Computed values

| compound | method | remark | result |
|---|---|---|---|
| isolated silver adatom on the (111) surface of rhodium subjected to 1.5% tensile biaxial strain | r2SCAN+rVV10 | not checked against measurements; the slab's magnetism may be an artefact | hopping diffusion barrier in the easiest direction 0.090 eV |
| a single F adatom on Pt(100) | DFT-PBEsol | the same calculation in r2SCAN+rVV10 missed its lab check on barriers | hopping diffusion barrier in the easiest direction 0.203 eV |
| single Mo adatom on Co-substituted Cu(111) (Co in 1/4 of the top layer) | DFT-PBEsol | not checked against measurements; functionals disagree on its spin; the added element's arrangement is assumed | hopping diffusion barrier in the easiest direction 1.263 eV; barrier for exchange with a surface atom 1.165 eV |